First-principles data

Q: What does PBEsol on HSE06 geometries give for the point defect Li_Ga in monoclinic Ga₂O₃ (charge -1, spin 1/2, on the Ga site with 4 O at a mean 1.84 Å, about Cs symmetry, nucleus: Ga with 4 O at 1.78 to 1.88 Å, 3.48 Å from the atom with the most spin, mean of 2 alike) (remark: the sign means little, as η is near 1)?
A: The e²qQ/h for ⁶⁹Ga is 21.6 MHz.

Task: estimate the HSE06-D3(BJ)//r2SCAN+rVV10 result for the ligand transfer F* + In(CH3)3 → CH3* + InF(CH3)2, which hands CH3 to a top Zr atom (originally bonded to 6 F) on β-ZrF4(-111) (1.80 nm² cell) (remark: r2SCAN+rVV10 missed its lab check on barriers; a higher saddle may lie on the way; a ligand has nearly transferred in the adsorbed state; a lower path may exist; the barrier may be largely the molecule's release from another site; the saddle may be that of another motion).
Answer: forward activation barrier starting from the adsorbed reactant 0.61 eV

Q: What does DFT (r2SCAN) give for wurtzite AlN with Hf on 2.08% of the cation sites and C on 2.08% of the anion sites (stress-free, one quasi-random Al47HfCN47 cell, uniform polarization reversal through the layered hexagonal structure) (remark: not checked against measurements)?
A: The polarization reversal barrier is 224.5 meV per formula unit, the energy offset of the reversed-polarization state from the starting state, without dopant migration is 3.6 meV per formula unit and the spontaneous polarization Ps (half the switched charge along c) is 132.1 μC/cm².

Q: What does ωB97X-D3(BJ) give for the transition state for conversion of W(NH₂)₃F₃ and NH₃ into W(NH₂)₄F₂ and HF by homogeneous vapor-phase protonolysis (singlet path)?
A: The length of the forming H–F bond is 1.12 Å and the forming-bond H-F Mayer BO is 0.53.

Q: What does PBEsol on HSE06 geometries give for N_O–Si_Hf in HfZrO₄ [#7] (polar orthorhombic phase, Hf and Zr in alternate (001) planes, charge 0, spin 1/2, on the O site with 2 Hf and 1 Zr at a mean 2.11 Å, about C1 symmetry, nucleus: Si with 4 O at 1.68 to 1.98 Å and 1 N at 1.83 Å, part of the defect, 1.83 Å from the atom with the most spin) (remark: this charge is never the stable one)?
A: The Voronoi spin population of the atom is -0.010 electrons.

Q: What does DFT (r2SCAN) give for a Ga atom (bonded to 4 O; 3.93 Å from the defect) at an O vacancy holding one H (charge -1; as H on metal; the missing O was bonded to 2 In and 2 Ga; nearest metals In at 1.8 Å, Ga at 2.0 Å, In at 2.1 Å, Ga at 2.5 Å and Ga at 3.7 Å) in amorphous In-Ga oxide (In:Ga = 1:2) (remark: such values missed their lab check; a learned potential made the glass; metals trap two of the electrons, and in HSE06 such forms are almost never as stable as charge +1; the sign means little, as η is near 1)?
A: The C_Q(⁷¹Ga) is 26.0 MHz and the asymmetry parameter of the nuclear quadrupole interaction is 0.99.

Q: What does HSE06//r2SCAN+rVV10 give for the removal of one surface atom as SiF4(g) on restructured amorphous SiO₂ surface bearing free OH groups following uptake of 4.1 HF per nm² (1.45 nm² cell) (remark: not checked against measurements; a rebuilt layer, which a real surface needn't reach; an upper bound; one patch of a glass that a learned potential made)?
A: The E_rem, lowest value among the sites found, any ligands sourced from the surface is 6.11 eV.

Q: What does r2SCAN on HSE06 geometries give for F_O–Si_Hf in monoclinic HfO₂ (charge 0, spin 1/2, on the O site with 3 Hf at a mean 2.08 Å, about C1 symmetry, nucleus: O with 1 Si at 1.72 Å and 3 Hf at 2.19 to 2.37 Å, 1.72 Å from the atom with the most spin) (remark: in a test radical the isotropic part was over 25% off the all-electron value)?
A: The isotropic hyperfine interaction with the oxygen-17 nucleus is -44.8 MHz and the uniaxial hyperfine constant b of the oxygen-17 nucleus (A∥ = a + 2b) is -6.06 MHz.

Q: What does binary-encounter-Bethe (BEB) theory on G0W0 levels//ωB97X-D3(BJ) give for gaseous GaCl3(NHMe2) (name: trichloro(dimethylamine)gallium) (remark: this method missed its lab check)?
A: The maximum total ionisation cross section by electron impact is 20.9 Å².

Task: estimate the r2SCAN with HSE06 band edges result for the point defect C_Al in GaAl₃P₄ [#215] (an ordered alloy) (remark: a charge may not be stable; this method missed its lab check on levels).
Answer: zero-phonon line (ZPL) for hole capture at q = 0 1.62 eV, lattice reorganization energy λ (h⁺ capture, initial q = 0) 0.74 eV, mean energy of the phonons coupled to hole capture by a centre of charge 0 23 meV, lower limit on the Huang–Rhys factor for hole capture by a center of charge 0 32.0, classical hole capture barrier (q = 0) 0.26 eV and photoluminescence linewidth at 300 K for recombination of a valence-band hole with the defect in charge state 0 0.48 eV

Task: estimate the one-shot HSE06 on r2SCAN+rVV10 orbitals and geometries result for a freestanding (101)-oriented ZrO₂ thin film 8 cation layers thick, cut from the ferroelectric orthorhombic Pca2_1 phase (polar axis c, with 3 H2O taken up on each face and 1 × (H⁺ taken off on the positive face and H⁺ added on the negative face) per 37 Å² cell) (remark: not checked against measurements; the bare film is only metastable).
Answer: energy change per cell on H₂O uptake, relative to the bare film (negative if favourable) -8.384 eV

Task: estimate the r2SCAN + one-dimensional multiphonon theory with HSE06 coupling result for the point defect As_O in α-Al₂O₃ (net spin 0 μB at charge +3 and 1 μB at charge +2, in a metastable form at charge +2) (remark: it has rearranged away from the named sites; one charge is never the lowest (negative U); from an extrapolated curve; other routes probably dominate; depends on where the coupling is taken; such values missed their lab check badly, and real capture can be far faster).
Answer: direct multiphonon-emission cross section for conduction-band electron capture at 300 K, q = +3 1.6e-18 cm²

Q: What does r2SCAN+rVV10 give for the reaction N-AlEt2* + NH2 → N-AlEt(CH2CH2)* + NH3 (hydrogen abstraction by a radical; following N-H* + AlEt3 → N-AlEt2* + C2H6; the grafted Al is bonded to one N and one NH2 of the surface) on AlN(101̄0) slab whose top Al atoms each carry one NH₂ and whose top N atoms each carry one H (0.93 nm² cell) (remark: charges from the smooth valence density)?
A: The Bader partial charge q of the C reaction center in the transition state is -0.04 e, the Bader partial charge q of the H reaction center in the transition state is 0.18 e and the Bader partial charge q of the N reaction center in the transition state is -0.97 e.

Q: What does DD-r2SCAN give for P_Te–Hᵢ in sphalerite ZnTe (in its lowest form at each charge) (remark: the pair may not be bound; not checked against measurements)?
A: The lowest diagonal component of the elastic dipole tensor in its principal axes, for charge state -2 and a Fermi level at the valence band edge (positive if it swells the crystal) is -5.1 eV, the intermediate principal component of the defect elastic dipole in charge state -2, Fermi energy at the valence-band maximum, positive for a defect that expands the host is -3.9 eV and the largest principal elastic dipole component, q = -2, Fermi level referenced to and set at the VBM (positive sign for lattice dilation) is -3.1 eV.

Task: estimate the LC-ωPBE-D3(BJ)/SMD//B3LYP-D4 result for the aqueous cleavage of the Zr-O bond of Zr(OH)3-OZr(OH)3 (a cluster model of ZrO2) by H3PO4 (6 further explicit waters, etchant at 1 mol/L, a path on which the metal first binds the new group) (remark: this method missed its lab check; the metal has fewer neighbors than in many solids, so may react far more easily than its film; the metal may hold too few waters; ωB97M-V's barriers on metals are below measured ones; forms with a further bridge, which can be much lower, were left out).
Answer: activation free energy at 25 °C (largest rise from the reactants or any earlier minimum, on or off the pathway) 56.2 kJ mol⁻¹ and log10 of the Eyring rate constant per bond (s⁻¹) at 25 °C and 1 M etchant 3.0

Task: estimate the rev-vdW-DF2 result for the band of the antisymmetric C-H stretch of CH3 bonded to C (mixed with the symmetric C-H stretch of CH2 bonded to C and Rh; the 2nd highest in wavenumber of 3 such; one mode per cell) at the reacting site after the step ZnEt2 → ZnEt* + Et* on pristine Rh(111) (1.0 nm² cell) (remark: such values missed their lab check in r2SCAN+rVV10; the product may have lower forms).
Answer: harm. freq. 2922 cm^-1

Task: estimate the PBEsol ΔSCF on r2SCAN+rVV10 geometries result for a Mo atom (bonded to 2 O and 2 Cl, and to Ge of the surface) of intact adsorbed MoO2Cl2 on clean p(2×2)-reconstructed Si₀.₅Ge₀.₅(100) surface with asymmetric dimers (coverage 0.82 per nm²) (remark: its lab check passed, but had no case like this; one random arrangement of the alloy; its calibration, in a metal, may not carry over; at best metastable, as a reacted form is lower; less sure, as electrons probably drifted into a level that the hole pulls down; less sure for a transition metal in a compound).
Answer: Mo 3d5/2 BE (vs. E_vac of the adsorbate-free surface, one-point calibration to experiment) 235.02 eV

Task: estimate the DFT (r2SCAN) result for Cu on a Ni site at the Σ5 (210)[001] symmetric tilt grain boundary of CaF2-type NiSi₂ (substituting for Ni on the boundary plane, one solute atom per 1.30 nm²) (remark: not checked against measurements).
Answer: solute segregation energy, referenced to a substitutional site in bulk NiSi₂ (negative values favour segregation) -0.75 eV

Task: estimate the HSE06 (partly with r2SCAN force constants) + T-matrix and Boltzmann transport result for the point defect Tiᵢ in 4H-SiC (4H polytype, charge +2, 2 unpaired electrons, no free-carrier scattering, 1e20 defects/cm³, averaged over directions) (remark: the same calculation in r2SCAN missed its lab check on dopants that give free carriers; the defect's scattering is probably a little low; leaves out scattering by the defect's spin or reorientation; from a small supercell, whose images affect the defect strongly).
Answer: phonon heat conductivity at a temperature of 200 K 399 W/(m K), phonon heat conductivity at a temperature of 400 K 167 W/(m K) and phonon heat conductivity at a temperature of 600 K 112 W/(m K)

Q: What does DFT (r2SCAN) give for a substitutional Rh impurity at the Dy site in bixbyite dysprosium(III) oxide (site 8a, first coordination shell 6 × O, average site–O distance 2.28 Å) (remark: the spin is unsure)?
A: The N_unpaired (excluding 4f, q = +3) is 3, the N_unpaired (excluding 4f, q = +2) is 2, the N_unpaired (excluding 4f, q = +1) is 1, the N_unpaired (excluding 4f, q = 0) is 0.0, the N_unpaired (excluding 4f, q = -1) is 1 and the N_unpaired (excluding 4f, q = -2) is 2.

Q: What does r2SCAN ΔSCF give for an O atom (neighbours Ga at 1.84 Å (which has 4 O), Zn at 1.93 Å (4 O), Zn at 1.96 Å (4 O); 3.05 Å from the defect) at an O vacancy holding one H (charge +1; as H on metal; the missing O was bonded to 4 Zn; nearest metals Zn at 1.9 Å, Zn at 2.0 Å, Zn at 2.0 Å, Zn at 2.4 Å and Zn at 3.1 Å) in amorphous gallium-zinc oxide (1:5 Ga:Zn) (remark: not checked against measurements; a learned potential made the glass; without the cell's charged background, about 0.2 eV higher per unit of positive charge)?
A: The oxygen 1s core-level binding energy minus its mean value in the film without defects is -0.03 eV.

Task: estimate the transition-state theory with Eckart tunneling on ωB97M-V//ωB97X-D3(BJ) result for the gas-phase reaction HfCp2Cl2 + cyclo[OSiH2OSiH2] → Hf(OSiH2OSiH2(cyclo[CHCHCHCHCH]))CpCl2 (second reactant: a molecular model of a siloxane ring of two Si; surface modeled: silica) (remark: not checked against measurements).
Answer: log10 of the high-pressure-limit rate constant (cm³ molecule⁻¹ s⁻¹) at 100 °C -24.1, log10 of the high-pressure-limit rate constant (cm³ molecule⁻¹ s⁻¹) at 200 °C -22.2, log10 of the high-pressure-limit rate constant (cm³ molecule⁻¹ s⁻¹) at 300 °C -21.0 and log10 of the high-pressure-limit rate constant (cm³ molecule⁻¹ s⁻¹) at 400 °C -20.0

Task: estimate the LDA on PBEsol geometries result for randomly distributed F_Mo substitutional defects in Mo [#229] (3.0 per 100 lattice sites) (remark: many defects may have changed form on relaxing).
Answer: density of states at the Fermi level 0.60 states/(eV atom)

Task: estimate the RPBE//r2SCAN+rVV10 result for N adsorbed on clean Nb(110), coverage 4.3 nm⁻² (0.92 nm² cell) (remark: r2SCAN+rVV10 missed its lab check on level shifts).
Answer: work function Φ 4.06 eV and modification-induced work function change, ΔΦ -0.33 eV